Calculated properties

Calculations on Ga5NP2As2 (space group R3m) with MACE-MPA-0 (machine-learned potential) yield a shear modulus (VRH average) of 29.66 GPa, an isotropic Young's modulus in the Voigt–Reuss–Hill (VRH) scheme of 78.63 GPa, a C11 of 108.9 GPa, a C12 of 64.76 GPa, a C13 of 44.71 GPa and a C33 of 151.2 GPa.
Calculations on NbRuSi (space group No. 216) with MACE-MPA-0 (machine-learned potential) yield a shear modulus (VRH average) of 85.81 GPa, an isotropic Young's modulus in the Voigt–Reuss–Hill (VRH) scheme of 230.2 GPa, a C11 of 336.5 GPa, a C12 of 194.7 GPa, a C44 of 97.51 GPa and a Poisson's ratio from the Hill-averaged bulk and shear moduli of 0.341.
Calculations on CoNiCu (space group No. 107) with PET-OMat-S (machine-learned potential) yield a shear modulus (VRH average) of 77.35 GPa, an isotropic Young's modulus in the Voigt–Reuss–Hill (VRH) scheme of 202.2 GPa, a C11 of 307.2 GPa, a C12 of 79.01 GPa, a C13 of 143.3 GPa and a C33 of 228.3 GPa.
Calculations on HgCdSe2 (space group P3m1) with Stillinger-Weber (force field) yield a shear modulus (VRH average) of 24.62 GPa, an isotropic Young's modulus in the Voigt–Reuss–Hill (VRH) scheme of 63.89 GPa, a C11 of 87.38 GPa, a C12 of 36.97 GPa, a C13 of 33.35 GPa and a C33 of 91.06 GPa.
Calculations on Mg2ZrTiO6 (space group No. 123) with rigid-ion Morse (force field) yield a shear modulus (VRH average) of 93.13 GPa, an isotropic Young's modulus in the Voigt–Reuss–Hill (VRH) scheme of 237.5 GPa, a C11 of 299.7 GPa, a C12 of 147.7 GPa, a C13 of 79.77 GPa and a C33 of 372.4 GPa.
Calculations on Cd3In2GeO8 (space group No. 8) with SevenNet-0 (machine-learned potential) yield a shear modulus (VRH average) of 27.35 GPa, an isotropic Young's modulus in the Voigt–Reuss–Hill (VRH) scheme of 75.80 GPa, a Poisson's ratio from the Hill-averaged bulk and shear moduli of 0.386, a vL (polycrystal) of 4.785 km/s, an aggregate shear-wave velocity VS of 2.065 km/s and a Debye temperature ΘD from the average sound velocity of 286.9 K.
With MACE-MPA-0 (machine-learned potential), we obtain for Li2Sc2SiGe3O12 (space group P1) a shear modulus (VRH average) of 43.07 GPa, an isotropic Young's modulus in the Voigt–Reuss–Hill (VRH) scheme of 113.2 GPa, a Poisson's ratio from the Hill-averaged bulk and shear moduli of 0.314, a vL (polycrystal) of 6.589 km/s, an aggregate shear-wave velocity VS of 3.431 km/s and a Debye temperature ΘD from the average sound velocity of 495.2 K.
With revPBE+D3(BJ), we obtain for ordered In0.5Al0.5Sb (space group No. 115) a shear modulus (VRH average) of 24.73 GPa, an isotropic Young's modulus in the Voigt–Reuss–Hill (VRH) scheme of 63.73 GPa, a C11 of 89.13 GPa, a C12 of 22.84 GPa and a C13 of 39.03 GPa.
With PET-MAD-S 1.6 (machine-learned potential), we obtain for hexagonal cadmium(II) telluride a shear modulus (VRH average) of 13.23 GPa, an isotropic Young's modulus in the Voigt–Reuss–Hill (VRH) scheme of 35.56 GPa, a C11 of 56.78 GPa, a C12 of 30.50 GPa, a C13 of 25.45 GPa and a C33 of 64.87 GPa. In experiments on CdTe (F-43m), the shear modulus is 14.2 GPa. In experiments on CdTe (zincblende, F-43m), the Young's modulus is 37 GPa.
Calculations on Hg2GaAlO4 (space group No. 164) with SevenNet-l3i5 (machine-learned potential) yield a shear modulus (VRH average) of 37.60 GPa, an isotropic Young's modulus in the Voigt–Reuss–Hill (VRH) scheme of 102.8 GPa, a C11 of 227.5 GPa, a C12 of 99.03 GPa, a C13 of 51.58 GPa and a C33 of 297.9 GPa.
With PET-OMat-S (machine-learned potential), we obtain for W2Cu3Co3 (space group No. 38) a shear modulus (VRH average) of 77.95 GPa, an isotropic Young's modulus in the Voigt–Reuss–Hill (VRH) scheme of 208.7 GPa, a Poisson's ratio from the Hill-averaged bulk and shear moduli of 0.339, a vL (polycrystal) of 5.065 km/s, an aggregate shear-wave velocity VS of 2.500 km/s and a Debye temperature ΘD from the average sound velocity of 362.6 K.
Calculations on β-plumbous fluoride with r2SCAN yield a shear modulus (VRH average) of 24.58 GPa, an isotropic Young's modulus in the Voigt–Reuss–Hill (VRH) scheme of 66.66 GPa, a C11 of 113.3 GPa, a C12 of 59.15 GPa and a C44 of 23.05 GPa. Measurements on it find a shear modulus of 22.43 GPa (fluorite, single crystal, 298 K, Hill average of single-crystal constants, resonance), a Young's modulus of 60.6 GPa (β), a C11 of 93.4 GPa (CaF2 type, single crystal, 298 K), a C12 of 47.2 GPa (fluorite, single crystal) and a C44 of 24.54 GPa (fluorite, single crystal).